DFT results

DFT (r2SCAN) gives decohesion between adjacent (10-11) planes in tantalum nitride (P-6m2) (WC-type lattice, fracture surfaces ending in Ta and N respectively, their top layers 1.59 Å apart in the bulk) (remark: r2SCAN probably overstates the clean faces' magnetism) a largest atomic magnetic moment (at a rigid opening of 1.05 Å) of 0.25 μB, a largest atomic magnetic moment (at a rigid opening of 1.4 Å) of 0.45 μB, a largest atomic magnetic moment (at a rigid opening of 1.9 Å) of 0.46 μB, a largest atomic magnetic moment (at a rigid opening of 2.6 Å) of 0.42 μB, a largest atomic magnetic moment (at a rigid opening of 3.6 Å) of 0.41 μB and a largest atomic magnetic moment (rigidly separated, far apart) of 0.40 μB.